Simulation summary

(CH3)2NNH2(ads) → N(CH3)2(ads) + NH2(ads) on ethylbenzene-precovered Mo(110) (1.7 PhEt per nm²), 1.75 nm² cell, PhEt: ethylbenzene | harmonic transition-state theory on optB88-vdW//rev-vdW-DF2 (remark: the same calculation in rev-vdW-DF2 missed its lab check on clean surfaces' barriers; the search may have missed a lower arrangement of the layer; may be too fast, as any rise to the separated fragments isn't counted) | log10 of the rate constant of the forward reaction in s⁻¹ at 200 °C 10.2 | log10 of the rate constant of the forward reaction in s⁻¹ at 300 °C 10.8 | log10 of the rate constant of the forward reaction in s⁻¹ at 400 °C 11.3
reaction CH$_3$OH* → CH$_3$O* + H* on Ru(10$\bar{1}$5) precovered with 1.2 DMBD per nm², 1.69 nm² cell, dmbd: 2,3-dimethylbutadiene | harmonic transition-state theory on r2SCAN+rVV10//rev-vdW-DF2 (remark: the same calculation in rev-vdW-DF2 missed its lab check on clean surfaces' barriers) | log10 of the rate constant of the forward reaction in s⁻¹ at 200 °C 9.4 | log10 of the rate constant of the forward reaction in s⁻¹ at 300 °C 10.0 | log10 of the rate constant of the forward reaction in s⁻¹ at 400 °C 10.4 | log10 k$_b$ (s⁻¹ per site, unit coverages) at 300 °C 0.2
elementary reaction Hhfac* → hfac* + H* at the (100) face of rhodium, Hhfac: hexafluoroacetylacetone (enol), hfac: hexafluoroacetylacetonate | harmonic transition-state theory on optB88-vdW//rev-vdW-DF2 (remark: the same calculation in rev-vdW-DF2 missed its lab check on barriers) | log10 of the rate constant of the forward reaction in s⁻¹ at 200 °C 5.4 | log10 of the rate constant of the forward reaction in s⁻¹ at 300 °C 6.8 | log10 of the rate constant of the forward reaction in s⁻¹ at 400 °C 7.9 | log10 k$_b$ (s⁻¹ per site, unit coverages) at 300 °C 5.1 | base-10 logarithm of the reactive sticking coefficient at 300 °C 0.0
the reaction Ti(CH3)Cl3* → Ti(CH2)Cl3* + H* on Al-terminated γ-TiAl(110) precovered with 6.6 C2H5 per nm², 1.37 nm² cell | harmonic transition-state theory on r2SCAN+rVV10//rev-vdW-DF2 (remark: the same calculation in rev-vdW-DF2 missed its lab check on clean surfaces' barriers; the surface itself rearranges; an adsorbed state may be short-lived; the layer rearranges into a higher form than its reference, and a lower one may exist; may include a further rebuilding of the surface; the slab's lower magnetic state isn't used; may be too fast, as any rise to the separated fragments isn't counted) | log10 of the rate constant of the forward reaction in s⁻¹ at 200 °C -17.0 | log10 of the rate constant of the forward reaction in s⁻¹ at 300 °C -12.0 | log10 of the rate constant of the forward reaction in s⁻¹ at 400 °C -8.4
the reaction Hacac* → acac* + H* on Ir(100), Hacac: acetylacetone (enol), acac: acetylacetonate | harmonic transition-state theory on optB88-vdW//rev-vdW-DF2 (remark: the same calculation in rev-vdW-DF2 missed its lab check on barriers) | log10 of the rate constant of the forward reaction in s⁻¹ at 200 °C 5.6 | log10 of the rate constant of the forward reaction in s⁻¹ at 300 °C 7.0 | log10 of the rate constant of the forward reaction in s⁻¹ at 400 °C 8.0 | log10 k$_b$ (s⁻¹ per site, unit coverages) at 300 °C 4.5 | base-10 logarithm of the reactive sticking coefficient at 300 °C 0.0
CoCl* -> Co* + Cl* on Co/Si-terminated CoSi$_2$ (110) | harmonic transition-state theory on RPBE//rev-vdW-DF2 | log10 of the rate constant of the forward reaction in s⁻¹ at 200 °C 12.5 | log10 of the rate constant of the forward reaction in s⁻¹ at 300 °C 12.5 | log10 of the rate constant of the forward reaction in s⁻¹ at 400 °C 12.4 | log10 k$_b$ (s⁻¹ per site, unit coverages) at 300 °C 8.2
the reaction ZrHCl3* + H* → ZrCl3* + H2* on Al-terminated D023-ZrAl3(110) | harmonic transition-state theory on r2SCAN+rVV10//rev-vdW-DF2 (remark: the same calculation in rev-vdW-DF2 missed its lab check on barriers; a stray imaginary mode, so a lower structure may lie near; no saddle was found on the path) | log10 k$_{fwd}$ (s⁻¹ per site, unit coverages) at 200 °C 3.9 | log10 k$_{fwd}$ (s⁻¹ per site, unit coverages) at 300 °C 6.4 | log10 k$_{fwd}$ (s⁻¹ per site, unit coverages) at 400 °C 8.2
CHCOH* → CCOH* + H* step on a η2-CuAl(001) slab with Al/Cu termination, Miller indices referred to axes b < c < a | harmonic transition-state theory on rev-vdW-DF2 (remark: this method missed its lab check on barriers) | log10 of the rate constant of the forward reaction in s⁻¹ at 200 °C -2.2 | log10 of the rate constant of the forward reaction in s⁻¹ at 300 °C 0.4 | log10 of the rate constant of the forward reaction in s⁻¹ at 400 °C 2.3 | log10 k$_b$ (s⁻¹ per site, unit coverages) at 300 °C 4.1 | base-10 logarithm of the reactive sticking coefficient at 300 °C 0.0
Mo(NH$_3$)(PF$_3$)$_2$* dissociation to Mo(NH$_3$)(PF$_3$)* + PF$_3$* on β-Mo$_2$N(001) (Mo/N termination) | harmonic transition-state theory on optB88-vdW//rev-vdW-DF2 (remark: the same calculation in rev-vdW-DF2 missed its lab check on barriers; the path may rise further; only an estimate, as no saddle converged; further bonds break past the saddle) | log10 of the rate constant of the forward reaction in s⁻¹ at 200 °C 8.0 | log10 of the rate constant of the forward reaction in s⁻¹ at 300 °C 9.2 | log10 of the rate constant of the forward reaction in s⁻¹ at 400 °C 10.0 | log10 k$_b$ (s⁻¹ per site, unit coverages) at 300 °C 13.1
SiBr$_2$N(CH$_3$)$_2$* dissociation into SiBrN(CH$_3$)$_2$* and Br* on the Si-terminated C49-TiSi$_2$(021) surface (a < c < b) | harmonic transition-state theory on r2SCAN+rVV10//rev-vdW-DF2 (remark: the same calculation in rev-vdW-DF2 missed its lab check on barriers) | log10 of the rate constant of the forward reaction in s⁻¹ at 200 °C 11.8 | log10 of the rate constant of the forward reaction in s⁻¹ at 300 °C 11.9 | log10 of the rate constant of the forward reaction in s⁻¹ at 400 °C 11.9 | log10 k$_b$ (s⁻¹ per site, unit coverages) at 300 °C 4.0
CH$_3$CH(CH$_2$)NH$_2$* → CH$_2$CH(CH$_2$)NH$_2$* + H* on the Al-terminated NiAl(100) surface | harmonic transition-state theory on optB88-vdW//rev-vdW-DF2 (remark: the same calculation in rev-vdW-DF2 missed its lab check on barriers) | log10 of the rate constant of the forward reaction in s⁻¹ at 200 °C -1.3 | log10 of the rate constant of the forward reaction in s⁻¹ at 300 °C 1.1 | log10 of the rate constant of the forward reaction in s⁻¹ at 400 °C 2.8 | log10 k$_b$ (s⁻¹ per site, unit coverages) at 300 °C -3.3
elementary step AlCl3* → AlCl2* + Cl* on RuAl(100) (Al termination) with acac pre-adsorbed at 2.5 per nm², 1.61 nm² cell, acac: acetylacetonate | harmonic transition-state theory on r2SCAN+rVV10//rev-vdW-DF2 (remark: the same calculation in rev-vdW-DF2 missed its lab check on clean surfaces' barriers; the saddle has no imaginary mode on a rigid slab; may be too fast, as any rise to the separated fragments isn't counted) | log10 of the rate constant of the forward reaction in s⁻¹ at 200 °C 2.7 | log10 of the rate constant of the forward reaction in s⁻¹ at 300 °C 4.4 | log10 of the rate constant of the forward reaction in s⁻¹ at 400 °C 5.7
CH$_2$NH(a) → CH$_2$(a) + NH(a), Ti$_5$Si$_3$(0001), Si/Ti termination | harmonic transition-state theory on rev-vdW-DF2 (remark: this method missed its lab check on barriers; the program warned about an electronic state) | log10 of the rate constant of the forward reaction in s⁻¹ at 200 °C 5.8 | log10 of the rate constant of the forward reaction in s⁻¹ at 300 °C 7.2 | log10 of the rate constant of the forward reaction in s⁻¹ at 400 °C 8.1 | log10 k$_b$ (s⁻¹ per site, unit coverages) at 300 °C -9.5 | base-10 logarithm of the reactive sticking coefficient at 300 °C 0.0
surface reaction CHCHCHC(a) → CCHCHC(a) + H(a) on the Si termination of hexagonal MoSi$_2$(10$\bar{1}$1) | harmonic transition-state theory on RPBE//rev-vdW-DF2 (remark: the surface itself rearranges; a much lower path may exist) | log10 of the rate constant of the forward reaction in s⁻¹ at 200 °C 2.7 | log10 of the rate constant of the forward reaction in s⁻¹ at 300 °C 4.6 | log10 of the rate constant of the forward reaction in s⁻¹ at 400 °C 6.0 | log10 k$_b$ (s⁻¹ per site, unit coverages) at 300 °C 6.7
adsorbed CC(O)CHC(CF$_2$)O → adsorbed CCCHC(CF$_2$)O + adsorbed O on θ-CuAl$_2$(101) with Al/Cu termination | harmonic transition-state theory on r2SCAN+rVV10//rev-vdW-DF2 (remark: the same calculation in rev-vdW-DF2 missed its lab check on barriers) | log10 of the rate constant of the forward reaction in s⁻¹ at 200 °C 2.2 | log10 of the rate constant of the forward reaction in s⁻¹ at 300 °C 4.3 | log10 of the rate constant of the forward reaction in s⁻¹ at 400 °C 5.7 | log10 k$_b$ (s⁻¹ per site, unit coverages) at 300 °C -3.8